{"compound": "NH3-mediated Si–Ge bond scission in the SiGe model cluster Si(GeH3)(OH)2-GeH3 in water", "system": "1 M etchant, 3 more waters treated explicitly, associative channel", "method": "ωB97M-V/C-PCM//B3LYP-D4", "remark": "this method missed its lab check", "G_rel of the reactant complex (RC) at 25 °C, with the infinitely separated reactants set to zero [kJ mol⁻¹]": 21.5, "free energy of the Si–N bond-forming transition state TS1 relative to the isolated reactants at 25 °C [kJ mol⁻¹]": 45.0, "Gibbs free energy of the first intermediate (adduct) relative to the separated reactants at 25 °C [kJ mol⁻¹]": 44.4, "relative Gibbs energy ΔG of INT2 (bond cleaved, incoming group bound to the central atom, 25 °C, separated reactants as zero) [kJ mol⁻¹]": 70.9, "Gibbs energy ΔG of transition state 3 (hydrogen transfer step) with respect to infinitely separated reactants at 25 °C [kJ mol⁻¹]": 70.9, "relative free energy of the product complex (PC) at 25 °C, with the sum of the isolated reactants set to zero [kJ mol⁻¹]": -33.5}
{"compound": "aqueous cleavage of the Si-H bond of Si(SiH3)3-H (a cluster model of silicon) by acid hydrolysis with H3O⁺", "system": "3 extra explicit H2O, [etchant] = 1 M, direct route, no adduct", "method": "ωB97M-V/SMD//B3LYP-D4", "remark": "this method missed its lab check; probably too high, as the hydronium must stay beside the bond", "G_rel of the reactant complex (RC) at 25 °C, with the infinitely separated reactants set to zero [kJ mol⁻¹]": 35.7, "Gibbs free energy of activation for Si–O bond formation, Si–H bond cleavage and 3 H transfers at 25 °C relative to the separated reactants [kJ mol⁻¹]": 137.2, "relative free energy of the product complex (PC) at 25 °C, with the sum of the isolated reactants set to zero [kJ mol⁻¹]": 7.9}
{"compound": "the aqueous cleavage of the Si-Cl bond of SiH3-Cl by F⁻", "system": "3 further explicit waters, etchant at 1 mol/L, associative path", "method": "r2SCAN-D4/SMD//B3LYP-D4", "remark": "this method missed its lab check", "G_rel of the reactant complex (RC) at 25 °C, with the infinitely separated reactants set to zero [kJ mol⁻¹]": 28.7, "ΔG_IM relative to the sum of the isolated reactants (adduct intermediate, T = 25 °C) [kJ mol⁻¹]": -26.1, "relative free energy of the product complex (PC) at 25 °C, with the sum of the isolated reactants set to zero [kJ mol⁻¹]": -36.4}
{"compound": "splitting of the silicon model compound Si(OH)3-SiH3 at the Si-Si bond by NH3 in water", "system": "1 M etchant, 3 more waters treated explicitly, associative channel", "method": "PBE0-D3(BJ)/SMD//B3LYP-D4", "remark": "this method missed its lab check", "G_rel of the reactant complex (RC) at 25 °C, with the infinitely separated reactants set to zero [kJ mol⁻¹]": 6.1, "free energy of the Si–N bond-forming transition state TS1 relative to the isolated reactants at 25 °C [kJ mol⁻¹]": 51.6, "Gibbs free energy of the first intermediate (adduct) relative to the separated reactants at 25 °C [kJ mol⁻¹]": 45.5, "free energy of the second transition state (Si–Si bond breaking) with respect to the isolated reactants at 25 °C [kJ mol⁻¹]": 96.9, "relative Gibbs energy ΔG of INT2 (bond cleaved, incoming group bound to the central atom, 25 °C, separated reactants as zero) [kJ mol⁻¹]": 74.3, "Gibbs energy ΔG of transition state 3 (hydrogen transfer step) with respect to infinitely separated reactants at 25 °C [kJ mol⁻¹]": 74.0}
{"compound": "Si(CH3)(OH)2–OSi(OH)3 + F⁻(aq) (Si–O cleavage, low-k OSG cluster model)", "system": "1 M etchant, 3 more waters treated explicitly, associative channel", "method": "ωB97M-V/C-PCM//B3LYP-D4", "remark": "this method missed its lab check", "G_rel of the reactant complex (RC) at 25 °C, with the infinitely separated reactants set to zero [kJ mol⁻¹]": -5.1, "free energy of the Si–F bond-forming transition state TS1 relative to the isolated reactants at 25 °C [kJ mol⁻¹]": 42.0, "ΔG_IM relative to the sum of the isolated reactants (adduct intermediate, T = 25 °C) [kJ mol⁻¹]": 25.5, "Gibbs free energy of TS2 (Si–O bond cleavage) relative to the separated reactants at 25 °C [kJ mol⁻¹]": 57.0, "relative free energy of the product complex (PC) at 25 °C, with the sum of the isolated reactants set to zero [kJ mol⁻¹]": 34.2}
{"compound": "the aqueous cleavage of the Si-Si bond of SiH-Si at a corner of a ten-atom cage cut from silicon and capped with H, as on a (111) face (a cluster model of silicon) by water", "system": "3 further explicit waters, in pure water, associative path", "method": "r2SCAN-D4/SMD//B3LYP-D4", "remark": "this method missed its lab check", "G_rel of the reactant complex (RC) at 25 °C, with the infinitely separated reactants set to zero [kJ mol⁻¹]": 21.4, "Gibbs free energy of the first intermediate (adduct) relative to the separated reactants at 25 °C [kJ mol⁻¹]": 106.6, "free energy of the second transition state (Si–Si bond breaking) with respect to the isolated reactants at 25 °C [kJ mol⁻¹]": 127.1, "relative Gibbs energy ΔG of INT2 (bond cleaved, incoming group bound to the central atom, 25 °C, separated reactants as zero) [kJ mol⁻¹]": 123.1, "relative free energy of the product complex (PC) at 25 °C, with the sum of the isolated reactants set to zero [kJ mol⁻¹]": -14.3}
{"compound": "Si-N bond scission by aqueous H3PO4 in Si(NHSiH3)2(OH)-NHSiH3 (a model cluster for Si3N4)", "system": "1 M etchant, 3 more waters treated explicitly, associative channel", "method": "r2SCAN-D4/SMD//B3LYP-D4", "remark": "this method missed its lab check", "G_rel of the reactant complex (RC) at 25 °C, with the infinitely separated reactants set to zero [kJ mol⁻¹]": 16.6, "Gibbs free energy of the first intermediate (adduct) relative to the separated reactants at 25 °C [kJ mol⁻¹]": 10.9, "free energy of the hydrogen-transfer transition state TS2 with respect to the isolated reactants at 25 °C [kJ mol⁻¹]": 16.4, "Gibbs free energy of the second intermediate (adduct) relative to the separated reactants at 25 °C [kJ mol⁻¹]": 11.9, "G_rel of the 3rd TS (Si-N bond-breaking step, T = 25 °C, zero at isolated reactants) [kJ mol⁻¹]": 20.6, "relative free energy of the product complex (PC) at 25 °C, with the sum of the isolated reactants set to zero [kJ mol⁻¹]": -38.9}
{"compound": "Ge–Si bond-breaking reaction of the SiGe model cluster GeH2(SiH3)-SiH3 with HF and HCl in water", "system": "explicit solvation by 3 extra waters, 1 molar etchant in preassociated form, direct channel, not via an adduct", "method": "LC-ωPBE-D3(BJ)/SMD//B3LYP-D4", "remark": "this method missed its lab check", "G_rel of the reactant complex (RC) at 25 °C, with the infinitely separated reactants set to zero [kJ mol⁻¹]": 28.5, "ΔG(25 °C) for separated reactants → TS (Ge–Si cleavage with Ge–F formation and 3 H transfers) [kJ mol⁻¹]": 178.8, "relative free energy of the product complex (PC) at 25 °C, with the sum of the isolated reactants set to zero [kJ mol⁻¹]": 28.0}
{"compound": "aqueous cleavage of the Sn-O bond of Sn(OH)3-OIn(OH)2(H2O) (a cluster model of an oxide of In, Ga, Zn or Sn, such as IGZO or ITO) by HF", "system": "3 additional explicit H₂O, etchant at 1 mol L⁻¹, path starting with binding of the new group at the metal center", "method": "ωB97M-V/C-PCM//B3LYP-D4", "remark": "this method missed its lab check; includes the metal's uptake of water; the metal may hold too few waters; forms with a further bridge, which can be much lower, were left out", "G_rel of the reactant complex (RC) at 25 °C, with the infinitely separated reactants set to zero [kJ mol⁻¹]": -88.3, "free energy of the Sn–F bond-forming transition state TS1 relative to the isolated reactants at 25 °C [kJ mol⁻¹]": -66.0, "G(intermediate) − G(separated reactants) at 25 °C (bond intact, new non-aqua ligand on the metal) [kJ mol⁻¹]": -139.1, "Gibbs free energy of TS2 (Sn–O bond cleavage) relative to the separated reactants at 25 °C [kJ mol⁻¹]": -82.2, "relative free energy of the product complex (PC) at 25 °C, with the sum of the isolated reactants set to zero [kJ mol⁻¹]": -81.6}
{"compound": "aqueous cleavage of the Si-O bond of Si(OH)2-O in the ring Si(OH)2O(Si(OH)2O) (a cluster model of strained SiO2) by HF2⁻", "system": "1 M etchant, 3 more waters treated explicitly, associative channel", "method": "PBE0-D3(BJ)/SMD//B3LYP-D4", "remark": "this method missed its lab check", "G_rel of the reactant complex (RC) at 25 °C, with the infinitely separated reactants set to zero [kJ mol⁻¹]": -11.4, "free energy of the Si–F bond-forming transition state TS1 relative to the isolated reactants at 25 °C [kJ mol⁻¹]": 15.1, "ΔG_IM relative to the sum of the isolated reactants (adduct intermediate, T = 25 °C) [kJ mol⁻¹]": -40.3, "relative Gibbs energy of TS2 (Si-O cleavage and H transfer, 25 °C, separated reactants = 0) [kJ mol⁻¹]": -36.6, "relative free energy of the product complex (PC) at 25 °C, with the sum of the isolated reactants set to zero [kJ mol⁻¹]": -99.6}
{"compound": "the aqueous cleavage of the Si-C bond of Si(OH)3-C2H5 (a cluster model of a low-k film, as made or after a plasma) by OH⁻", "system": "3 further explicit waters, etchant at 1 mol/L, associative path", "method": "r2SCAN-D4/SMD//B3LYP-D4", "remark": "this method missed its lab check", "G_rel of the reactant complex (RC) at 25 °C, with the infinitely separated reactants set to zero [kJ mol⁻¹]": -8.2, "free energy of the Si–O bond-forming transition state TS1 relative to the isolated reactants at 25 °C [kJ mol⁻¹]": 48.7, "ΔG_IM relative to the sum of the isolated reactants (adduct intermediate, T = 25 °C) [kJ mol⁻¹]": 38.8, "ΔG of TS2 vs. separated reactants (Si–C cleavage + H transfer, 25 °C) [kJ mol⁻¹]": 126.5, "relative free energy of the product complex (PC) at 25 °C, with the sum of the isolated reactants set to zero [kJ mol⁻¹]": -106.9}
{"compound": "aqueous-phase Si–Br scission of SiH3-Br by the HF2⁻ ion", "system": "1 M etchant, 3 more waters treated explicitly, associative channel", "method": "ωB97M-V/C-PCM//B3LYP-D4", "remark": "this method missed its lab check", "G_rel of the reactant complex (RC) at 25 °C, with the infinitely separated reactants set to zero [kJ mol⁻¹]": 31.7, "ΔG_IM relative to the sum of the isolated reactants (adduct intermediate, T = 25 °C) [kJ mol⁻¹]": -39.9, "relative free energy of the product complex (PC) at 25 °C, with the sum of the isolated reactants set to zero [kJ mol⁻¹]": -60.8}